* NiV4S8 (C2/m): HSE06 theoretical Eg^dir 1.21 eV